We ran DFT-PBEsol on PbGe$_{3}$ (Cm, no. 8) (constrained to the SnGe$_{3}$ lattice) and found that its density of states within about 0.4 eV of the Fermi level is 0.143 states/eV per atom.

When InBPAs (P3m1, no. 156) is calculated with PBE+rVV10L, the density of states within about 0.4 eV of the Fermi level is 0.382 states/eV per atom.

When CoIr$_{3}$ (Cmmm, no. 65) is calculated with PW91, the density of states within about 0.4 eV of the Fermi level is 1.165 states/eV per atom and the largest spin moment on one atom is 1.320 μB.

We ran revPBE on Mg2Mn3AlS8 (R-3m) (on the lattice of Mg2Mn3AlSe8) and found that its density of states within about 0.4 eV of the Fermi level is 0.374 states/eV per atom, its spin polarisation near the Fermi level is 98.39 % and its largest spin moment on one atom is 3.787 μB.

When TaNb$_{2}$N$_{3}$ (P-6m2, no. 187) is calculated with DFT-PBEsol (remark: doubtful), the density of states within about 0.4 eV of the Fermi level is 0.196 states/eV per atom.

We ran DFT (LDA) on NiPt$_{4}$Mo$_{2}$Si$_{5}$ (Pm, no. 6) and found that its density of states within about 0.4 eV of the Fermi level is 0.467 states/eV per atom.

When ordered Nb$_{0.5}$Ta$_{0.5}$Al$_{5}$ (P312, no. 149) is calculated with vdW-DF-cx (remark: doubtful), the density of states within about 0.4 eV of the Fermi level is 0.485 states/eV per atom.

When TiTa2V5C4 (P3m1) is calculated with DFT-PBE, the density of states within about 0.4 eV of the Fermi level is 0.639 states/eV per atom.